Within HSE06, Sn₉Cd₁₁Li₁₈AsHS₃₉ in P1, triclinic is found to have a theoretical least direct gap of 2.75 eV and a theoretical band gap with spin-orbit coupling of 2.74 eV.
Sn₂KI₄Br in P2₁/c, monoclinic was studied in HSE06, where its theoretical least direct gap equals 2.95 eV.
Within HSE06, Sc₂Ba₃Te₂O₁₂ in P4₂/mcm, tetragonal is found to have a theoretical least direct gap of 4.59 eV.
BaB₄N₅H in Pnma, orthorhombic was studied in HSE06, where its theoretical least direct gap equals 3.74 eV.
SiS₂ in I-42d, tetragonal was studied in HSE06, where its theoretical least direct gap equals 4.01 eV, its density equals 1.14 g/cm³ and its energy above competing phases equals 20 meV/atom. Measurements on SiS2 (Ibam) find a density of 2020 kg/m³ (298 K).
Within HSE06, Rb₄Ba₄TiNb₂WO₁₇ in P1, triclinic is found to have a theoretical least direct gap of 4.85 eV and a theoretical band gap with spin-orbit coupling of 4.82 eV.
the lithium zinc nitride Li₁₃Zn₄N₇ in R-3m, rhombohedral was studied in HSE06, where its theoretical least direct gap equals 1.97 eV.
the lead thorium oxide PbThO₄ in C2/c, monoclinic was studied in HSE06+D3, where its theoretical least direct gap equals 3.20 eV, its theoretical band gap with spin-orbit coupling equals 3.10 eV, its density equals 9.97 g/cm³ and its energy above competing phases equals 53 meV/atom.
Within HSE06, ilmenite NaSbO₃ is found to have a theoretical least direct gap of 4.94 eV, a theoretical band gap with spin-orbit coupling of 4.76 eV, a density of 4.90 g/cm³ and an energy above competing phases of -102 meV/atom. Experimentally, it has a band gap of 3.6 eV (ilmenite) and a density of 4.82 g/cm³ (brizziite, specific gravity).
Within r2SCAN+rVV10, (H3O)CdCl2F in P-3m1 is found to have a theoretical least direct gap of 4.39 eV.
Within r2SCAN, Lu₃Ba₄LiH₆O₆ in Im-3m, cubic is found to have a theoretical least direct gap of 3.26 eV.
Within HSE06+D3, PbF3 in Pmn21 is found to have a theoretical least direct gap of 3.15 eV, a theoretical band gap with spin-orbit coupling of 3.13 eV, a density of 7.70 g/cm³ and an energy above competing phases of 11 meV/atom.
the aluminum fluoride AlF₃ in Cmcm, orthorhombic was studied in HSE06, where its theoretical least direct gap equals 10.26 eV. In the lab, AlF3 (R-3c) shows a band gap of 11.0 eV (approximate value).
Zn₄AsS₂Br in I-4, tetragonal was studied in HSE06, where its theoretical least direct gap equals 2.64 eV and its theoretical band gap with spin-orbit coupling equals 2.57 eV.
Within r2SCAN, WKO₃F in P-6, hexagonal is found to have a theoretical least direct gap of 3.55 eV.
Within HSE06, the copper gallium iodide CuGaI₄ in I-4, tetragonal is found to have a theoretical least direct gap of 3.19 eV, a theoretical band gap with spin-orbit coupling of 2.95 eV, a density of 4.39 g/cm³ and an energy above competing phases of -28 meV/atom.
CaAs₂O₄ in P4₂/mbc, tetragonal was studied in HSE06, where its theoretical least direct gap equals 3.67 eV.
Li2GdHfNb20O32 in P1 was studied in HSE06, where its theoretical least direct gap equals 0.90 eV.
Within HSEsol, ScS₂H in I4₁md, tetragonal is found to have a theoretical least direct gap of 2.85 eV, a density of 2.39 g/cm³ and an energy above competing phases of 67 meV/atom.
BeSi₄O₉ in C2, monoclinic was studied in HSE06, where its theoretical least direct gap equals 7.73 eV, its density equals 2.59 g/cm³ and its energy above competing phases equals 27 meV/atom.
Within HSE06, trirutile-type Al₂TeO₆ is found to have a theoretical least direct gap of 4.23 eV and a theoretical band gap with spin-orbit coupling of 4.24 eV.
Al₂Zn₃MgAgLiO₈ in P1, triclinic was studied in HSE06, where its theoretical least direct gap equals 3.12 eV and its theoretical band gap with spin-orbit coupling equals 2.74 eV.
Within HSE06, GdAsO4 in P21/c is found to have a theoretical least direct gap of 6.08 eV.
the actinium gallium oxide AcGaO₃ in R-3c, rhombohedral was studied in r2SCAN, where its theoretical least direct gap equals 3.97 eV.